- Ta2AlSn3 intermetallic (Fmm2): r²SCAN avg. distance from Al to its 15 NNs 3.370 angstrom